DFT results

Task: estimate the r²SCAN result for a Ga atom (neighbours O at 1.83, 1.89, 1.91 and 1.96 Å; nearest metal Ga at 3.00 Å; 1.88 Å from the defect) at an O vacancy (charge +1; the missing O was bonded to 3 Ga; nearest metals Ga at 1.6 Å, Ga at 1.9 Å, Ga at 2.3 Å, Ga at 3.0 Å and Ga at 3.7 Å) in amorphous form of Ga₂O₃ (remark: a learned potential made the glass; this form is never the stable one in HSE06).
Answer: spin-up minus spin-down s-electron count in the atomic PAW sphere 0.019 electrons, α minus β p-electron population in the atom's PAW sphere 0.024 electrons and d-orbital spin population in the atom's PAW sphere 0.012 electrons